compound & symmetry & system & method & remark & wavenumber of the lowest-lying optical phonon at the Brillouin zone centre (negative if imaginary) [1/cm] \\
\hline
In8P7As & Cm & - & PET-OMAD-S (machine-learned potential) & - & 38.66 \\
InGaAlP₃ & P3m1 & - & PET-MAD-S 1.6 (machine-learned potential) & - & 40.28 \\
CoMo₃ & Immm & - & SevenNet-l3i5 (machine-learned potential) & not the ground state & 70.41 \\
SiGe & I4̄m2 & under uniaxial strain of +2% in the [110] direction & GFN1-xTB (tight binding) & - & 73.18 \\
WSTe & - & nanosheet, biaxial in-plane strain ε = +1% & PET-MAD-S 1.6+D3(BJ) (machine-learned potential) & - & 148.9 \\
Ti₂Ta & P3m1 & - & PET-MAD-S 1.6 (machine-learned potential) & - & 37.43 \\
alpha-yttrium trialuminide & - & -3.6% (0001) biaxial strain & r2SCAN & - & 145.6 \\
WMo2N3 & P63/mmc & - & PET-OMat-S (machine-learned potential) & - & 73.57 \\
SnGe₄S₅ & I4/mmm & - & MACE-MPA-0 (machine-learned potential) & - & -105.6 \\
Pb₂AuTaO₆ & Fm3̄m & - & SevenNet-l3i5 (machine-learned potential) & - & -189.8 \\
Ce₃ZrO₈ & C2/m & at a pressure of 20 GPa & PBEsol & - & 120.7 \\
WTiGe₂Si₂ & P4mm & - & MACE-MPA-0 (machine-learned potential) & - & 91.41 \\
AlB2-type NbB2 & P6/mmm & +2.4% biaxial strain in the (0001) plane & optB88-vdW & - & 387.3 \\
marcasite-type ruthenium diarsenide & Pnnm & at a pressure of 8 GPa & PBEsol & - & 131.7 \\
PdGe & P63/mmc & - & PET-OMAD-S (machine-learned potential) & - & 100.2 \\
rhombohedral elemental antimony & R3̄m & under biaxial strain of -1.5% in the (0001) plane, other dimensions fixed & PBE & - & 116.0 \\